Simulation summary

r2SCAN+rVV10 run on clean InP(110) surface, Cl atom (bonded to Si, and to In of the surface) of intact adsorbed SiMe3Cl, coverage 0.68 per nm² finished: bond length Cl-Si = 2.13 Å, bond length Cl-In (to the surface) = 2.82 Å, height above the adsorbate-free surface's top heavy atom = 1.6 Å